First-principles data

When a Mn_Si center in 4H-carborundum [P63mc, #186] (quasicubic silicon position in the 4H lattice, net charge +1, 2 unpaired e⁻, defect conc. 1 x 10^20 cm^-3, free-carrier scattering not included) is calculated with PBEsol (partly with r2SCAN force constants) + T-matrix and Boltzmann transport (remark: the same calculation in r2SCAN missed its lab check on dopants that give free carriers; the defect's scattering is probably a little low; leaves out scattering by the defect's spin or reorientation; from a small supercell, whose images affect the defect strongly), the κ_L (⊥ c, 300 K) is 236 W/(m·K) and the lattice thermal conductivity along the c axis at room temperature is 210 W/(m·K).